First-principles data

compound, space group, case, measured, theory, result
Zr2Ru2AsP, #174, -, -, DFT (LDA), computed electronic band gap 0.00 eV
diamond-cubic Ge, Fd-3m, -, "Knoop hardness = 800 kgf/mm², or 7.85 GPa (diamond, 298 K), longitudinal speed of sound = 5.41 km/s, transverse speed of sound = 3.207 km/s (cubic, 0 K), Debye temperature = 366 K (calorimetric, low-temperature limit)", DFT-PBEsol, Vickers hardness (empirical model) 7.015 GPa; isotropic aggregate VP 4.979 km s⁻¹; transverse elastic wave velocity in the polycrystal 2.976 km s⁻¹; Debye temperature derived from elastic moduli 344.8 K
Al2Ge4O11, #2, -, -, r2SCAN+D3(BJ), orientationally averaged effective hole mass (harmonic average) 3.292 m0
MnFeNi2, Pmmm, "-3.6% uniaxial strain along [001], other dimensions held", -, DFT-PBE, net spin moment 1.78 Bohr magnetons per atom